First-principles data

crystal & system & theory & remark & out-of-plane ε$_{r}$ between E = ±1 MV/cm & induced polarization perpendicular to the layers at E = 1 MV/cm [μC/cm2] & energy stored per unit volume at 1 MV/cm along the layer normal [J/cm³] \\
\hline
perovskite superlattice with CaTiO$_{3}$ and CaZrO$_{3}$ layered parallel to the (111) plane & (m, n) = (3, 1) cation planes, relaxed to stress σ = 0, SG P21/c, pc axes a ≤ b ≤ c, single domain, T = 0 K, const. strain & PBEsol & the same calculation in r2SCAN+rVV10 missed its lab check; r2SCAN+rVV10 overestimates undoped CaTiO3's permittivity & 123 & 10.83 & 5.12 \\